| compound | system | method | remark | thermochemical threshold energy at 0 K [eV] |
|---|---|---|---|---|
| the gas-phase dissociative ionization e⁻ + CHF3 → CF3 + H⁺ + 2 e⁻ | - | PBE0-D3(BJ)//ωB97X-D3(BJ) | - | 17.96 |
| gas-phase dissociative ionization e⁻ + GeMe3(NHtBu) → GeMe3 + NHtBu⁺ (rearranged) + 2 e⁻ | - | ωB97M-V//ωB97X-D3(BJ) | not checked against measurements | 8.44 |
| the gas-phase dissociative electron attachment e⁻ + CHF2CF2CH2F → CHF2CF2 + CH2F⁻ | parent molecule: 1,1,2,2,3-pentafluoropropane | r2SCAN-D4//ωB97X-D3(BJ) | not checked against measurements | 3.67 |
| gas-phase dissociative ionization e⁻ + disilazane → SiH3NH⁺ (rearranged) + SiH3 + 2 e⁻ | - | ωB97M-V//ωB97X-D3(BJ) | not checked against measurements | 10.43 |
| Fe(CO)$_{2}$ + H⁺ + 2e⁻ channel in the electron ionization of gas-phase FeH(CO)$_{2}$ | - | ωB97M-V//ωB97X-D3(BJ) | not checked against measurements; the double hybrid and the other functionals disagree; a ground state's spin is unsure | 15.94 |
| gas-phase ion-pair formation e⁻ + SiEt(NMe2) → Si(NMe2)⁺ + C2H5⁻ + e⁻ | - | r2SCAN-D4//ωB97X-D3(BJ) | not checked against measurements | 9.60 |
| the gas-phase dissociative ionization e⁻ + SnCl4(PMe3) → SnCl4⁺ + PMe3 + 2 e⁻ | - | B2GP-PLYP-D3(BJ)//ωB97X-D3(BJ) | not checked against measurements | 12.25 |
| ionizing collision of an electron with a free HBr molecule yielding Br + H⁺ + 2e | - | ωB97M-V//ωB97X-D3(BJ) | not checked against measurements | 17.07 |
| gas-phase dissociative electron attachment e⁻ + HfCpCl3 → HfCl3⁻ + Cp | - | PBE0-D3(BJ)//ωB97X-D3(BJ) | not checked against measurements | 3.24 |
| the gas-phase dissociative ionization e⁻ + Hdmpd → CH3CCHC(CH2)CH3⁺ (rearranged) + CH3 + 2 e⁻ | parent molecule: 2,4-dimethyl-1,3-pentadiene | r2SCAN-D4//ωB97X-D3(BJ) | - | 9.72 |
| reaction ZrS$_{2}$(g) + e⁻ → ZrS⁺(g) + S(g) + 2e⁻ | - | CCSD(T)//ωB97X-D3(BJ) | not checked against measurements | 12.02 |
| the gas-phase ion-pair formation e⁻ + Hf(MeCp)(NMe2)3 → Hf(NMe2)3⁺ + MeCp⁻ + e⁻ | - | ωB97M-V//ωB97X-D3(BJ) | not checked against measurements | 8.05 |
| Cl⁻ + In(NH$_{2}$)⁺ ion-pair channel of gas-phase InCl(NH$_{2}$) under electron impact | - | CCSD(T)//ωB97X-D3(BJ) | not checked against measurements | 6.58 |
| gas-phase dissociative ionization e⁻ + SiMe(OMe) → Si(OMe)⁺ + CH3 + 2 e⁻ | - | PBE0-D3(BJ)//ωB97X-D3(BJ) | not checked against measurements | 9.42 |
| C$_{2}$H$_{4}$⁺ + YCl$_{3}$ + 2e⁻ fragmentation channel of gas-phase YCl$_{3}$(C$_{2}$H$_{4}$) under electron impact | - | r2SCAN-D4//ωB97X-D3(BJ) | not checked against measurements | 10.98 |
| SiFCl + H⁺ + 2e⁻ channel in the electron ionization of gas-phase SiHFCl | - | CCSD(T)//ωB97X-D3(BJ) | not checked against measurements | 15.47 |
| gas-phase dissociative electron attachment e⁻ + InMe(NCO) → In(NCO)⁻ + CH3 | - | B2GP-PLYP-D3(BJ)//ωB97X-D3(BJ) | not checked against measurements | -0.05 |
| the gas-phase dissociative ionization e⁻ + Ni(CO)2(NMe3) → Ni(CO)2 + NMe3⁺ + 2 e⁻ | - | r2SCAN-D4//ωB97X-D3(BJ) | not checked against measurements | 8.70 |
| dissociative attachment process e + TaHF$_{4}$ → H⁻ + TaF$_{4}$ in the gas phase | - | CCSD(T)//ωB97X-D3(BJ) | not checked against measurements | 2.21 |
| the gas-phase dissociative electron attachment e⁻ + C2F5I → C2F5⁻ + I | parent molecule: pentafluoroiodoethane | PBE0-D3(BJ)//ωB97X-D3(BJ) | not checked against measurements | 0.51 |
| O⁻ + IrOCl⁺ ion-pair channel of gas-phase IrO$_{2}$Cl under electron impact | - | PBE0-D3(BJ)//ωB97X-D3(BJ) | not checked against measurements | 13.37 |
| gas-phase ion-pair formation e⁻ + Mo(NtBu)F → MoF⁻ + NtBu⁺ (rearranged) + e⁻ | - | ωB97M-V//ωB97X-D3(BJ) | not checked against measurements; a ground state's spin is unsure | 9.79 |
| Cl⁻ formation from gaseous HfCl$_{3}$(NSi$_{2}$H$_{6}$) by electron-induced ion-pair dissociation, leaving a rearranged HfCl$_{2}$(NSi$_{2}$H$_{6}$)⁺ fragment | - | PBE0-D3(BJ)//ωB97X-D3(BJ) | not checked against measurements | 7.97 |
| the gas-phase ion-pair formation e⁻ + CH2=NH → CH2⁺ + NH⁻ + e⁻ | parent molecule: methanimine | PBE0-D3(BJ)//ωB97X-D3(BJ) | not checked against measurements | 16.78 |
| the gas-phase dissociative electron attachment e⁻ + PdOF → PdO⁻ + F | - | PBE0-D3(BJ)//ωB97X-D3(BJ) | not checked against measurements | 2.22 |
| MoOCl$_{3}$ + Cl⁺ + 2e⁻ channel in the electron ionization of gas-phase MoOCl$_{4}$ | - | PBE0-D3(BJ)//ωB97X-D3(BJ) | not checked against measurements | 15.02 |
| the gas-phase ion-pair formation e⁻ + LiCp → Li⁺ + Cp⁻ + e⁻ | - | PBE0-D3(BJ)//ωB97X-D3(BJ) | not checked against measurements | 7.36 |
| ion-pair dissociation channel e⁻ + Al2Cl6 → AlCl3⁻ + AlCl3⁺ + e⁻ (gas phase) | - | PBE0-D3(BJ)//ωB97X-D3(BJ) | not checked against measurements | 11.15 |
| the gas-phase ion-pair formation e⁻ + SiMe2(OH) → SiMe(OH)⁺ + CH3⁻ + e⁻ | - | r2SCAN-D4//ωB97X-D3(BJ) | not checked against measurements | 10.37 |
| reaction SiCl$_{2}$(NH$_{2}$)$_{2}$(g) + e⁻ → SiCl(NH$_{2}$)$_{2}$⁺(g) + Cl(g) + 2e⁻ | - | PBE0-D3(BJ)//ωB97X-D3(BJ) | not checked against measurements | 11.09 |
| gas-phase dissociative electron attachment e⁻ + Ru(iPrCp)2 → Ru(iPrCp) + iPrCp⁻ | - | PBE0-D3(BJ)//ωB97X-D3(BJ) | not checked against measurements | 4.26 |
| dissociative attachment process e + MoH$_{2}$Cl$_{2}$ → Cl⁻ + MoH$_{2}$Cl in the gas phase | - | ωB97M-V//ωB97X-D3(BJ) | not checked against measurements | 0.36 |